formula; space group; method; shear modulus [GPa]; Young's modulus [GPa]; Poisson ratio; density [g/cm³]; hydrostatic bulk modulus [GPa]; universal anisotropy index
V5Pd4Pt; P4/mmm; DFT-r2SCAN; 82.5; 213; 0.29; 10.2; 169; 2.3
Ca3Ag3SbAs2; P-62m; DFT-r2SCAN; 38.1; 95.3; 0.25; 5.88; 63.3; 0.03